Simulation summary

[anisotropic Eliashberg theory in r2SCAN] Ti4P3S (P-3m1), spin-orbit: if heavy: superconducting temperature by anisotropic Eliashberg theory in r2SCAN, with any correction for spin-orbit coupling = 0.0 K
[anisotropic Eliashberg theory in r2SCAN] Ba2Ni2Cu (R-3m), spin-orbit: if heavy: superconducting temperature by anisotropic Eliashberg theory in r2SCAN, with any correction for spin-orbit coupling = 0.0 K
[anisotropic Eliashberg theory in r2SCAN] YNiBe2 (R-3m), spin-orbit: if heavy: superconducting temperature by anisotropic Eliashberg theory in r2SCAN, with any correction for spin-orbit coupling = 1.3 K
[anisotropic Eliashberg theory in r2SCAN] Nb3Cu (P4/nmm), spin-orbit: if heavy: superconducting temperature by anisotropic Eliashberg theory in r2SCAN, with any correction for spin-orbit coupling = 5.4 K
[anisotropic Eliashberg theory in r2SCAN] Y2InZrN2 (P63/mmc), spin-orbit: if heavy: superconducting temperature by anisotropic Eliashberg theory in r2SCAN, with any correction for spin-orbit coupling = 0.1 K
[anisotropic Eliashberg theory in r2SCAN] VMo2C2 (R-3m): superconducting temperature by anisotropic Eliashberg theory in r2SCAN, with any correction for spin-orbit coupling = 6.7 K
[anisotropic Eliashberg theory in r2SCAN] Mg7B10O2 (R-3m), spin-orbit: if heavy: superconducting temperature by anisotropic Eliashberg theory in r2SCAN, with any correction for spin-orbit coupling = 32.7 K
[anisotropic Eliashberg theory in r2SCAN] TiV2C3 (Immm), spin-orbit: if heavy: superconducting temperature by anisotropic Eliashberg theory in r2SCAN, with any correction for spin-orbit coupling = 10.1 K
[anisotropic Eliashberg theory in r2SCAN] L12 ScAl3 (Pm-3m), spin-orbit: if heavy: superconducting temperature by anisotropic Eliashberg theory in r2SCAN, with any correction for spin-orbit coupling = 0.0 K
[anisotropic Eliashberg theory in r2SCAN] NiZnAs (F-43m), spin-orbit: if heavy: superconducting temperature by anisotropic Eliashberg theory in r2SCAN, with any correction for spin-orbit coupling = 3.2 K
[anisotropic Eliashberg theory in r2SCAN] V4Mo2C5 (C2/m), spin-orbit: if heavy: superconducting temperature by anisotropic Eliashberg theory in r2SCAN, with any correction for spin-orbit coupling = 2.3 K
[anisotropic Eliashberg theory in r2SCAN] Sc2Tc3Si (R-3m), spin-orbit: if heavy: superconducting temperature by anisotropic Eliashberg theory in r2SCAN, with any correction for spin-orbit coupling = 0.6 K
[anisotropic Eliashberg theory in r2SCAN] Mg2TiN2 (P-3m1), spin-orbit: if heavy: superconducting temperature by anisotropic Eliashberg theory in r2SCAN, with any correction for spin-orbit coupling = 0.6 K
[anisotropic Eliashberg theory in r2SCAN] NiBe6 (R-3), spin-orbit: if heavy: superconducting temperature by anisotropic Eliashberg theory in r2SCAN, with any correction for spin-orbit coupling = 3.1 K
[anisotropic Eliashberg theory in r2SCAN] Mo3GeB4 (P-6m2), spin-orbit: if heavy: superconducting temperature by anisotropic Eliashberg theory in r2SCAN, with any correction for spin-orbit coupling = 7.3 K
[anisotropic Eliashberg theory in r2SCAN] Zr2H3S2 (R3m), spin-orbit: if heavy: superconducting temperature by anisotropic Eliashberg theory in r2SCAN, with any correction for spin-orbit coupling = 29.9 K
[anisotropic Eliashberg theory in r2SCAN] TiAs2Se2 (R-3m), spin-orbit: if heavy (remark: relaxed again to a c axis 7% longer than its try's): superconducting temperature by anisotropic Eliashberg theory in r2SCAN, with any correction for spin-orbit coupling = 0.0 K
[anisotropic Eliashberg theory in r2SCAN] PdBe2 (I4/mmm), spin-orbit: if heavy: superconducting temperature by anisotropic Eliashberg theory in r2SCAN, with any correction for spin-orbit coupling = 2.9 K
[anisotropic Eliashberg theory in r2SCAN] V4C2P (Cmcm), spin-orbit: if heavy: superconducting temperature by anisotropic Eliashberg theory in r2SCAN, with any correction for spin-orbit coupling = 4.4 K
[anisotropic Eliashberg theory in r2SCAN] Ti4Nb2GaAlH2 (C2), spin-orbit: if heavy: superconducting temperature by anisotropic Eliashberg theory in r2SCAN, with any correction for spin-orbit coupling = 2.4 K
[anisotropic Eliashberg theory in r2SCAN] Be4BC (P4/mmm), spin-orbit: if heavy: superconducting temperature by anisotropic Eliashberg theory in r2SCAN, with any correction for spin-orbit coupling = 1.6 K
[anisotropic Eliashberg theory in r2SCAN] YB2C2 (P4/mbm), spin-orbit: if heavy: superconducting temperature by anisotropic Eliashberg theory in r2SCAN, with any correction for spin-orbit coupling = 2.9 K
[anisotropic Eliashberg theory in r2SCAN] Sc4Tc3Ni (Im-3m), spin-orbit: if heavy: superconducting temperature by anisotropic Eliashberg theory in r2SCAN, with any correction for spin-orbit coupling = 13.7 K
[anisotropic Eliashberg theory in r2SCAN] molybdenum diboride (R-3m), spin-orbit: if heavy: superconducting temperature by anisotropic Eliashberg theory in r2SCAN, with any correction for spin-orbit coupling = 0.0 K